| crystal | space group | system | method | remark | net spin on the atom (in its Voronoi cell) [electrons] |
|---|---|---|---|---|---|
| monoclinic HfO$_2$ | P2$_1$/c | calcium–zirconium defect pair (CaHf–ZrHf), charge -1, spin 1/2, about C1 symmetry, nucleus: Hf with 7 O at 1.97 to 2.27 Å, 2.12 Å from the atom with the most spin | DD-PBE0 on HSE06 geometries | this charge is never the stable one | -0.011 |
| 4H-SiC | - | chlorine–phosphorus defect pair (ClC–PC), 4H polytype, charge -1, spin 1/2, on the hexagonal site of C and the quasi-cubic site of C, about C1 symmetry, nucleus: Si with 3 C at 1.83 to 1.84 Å and 1 Cl at 2.38 Å, with the most spin | DD-PBE0 on HSE06 geometries | probably depends on the cell's size | 0.253 |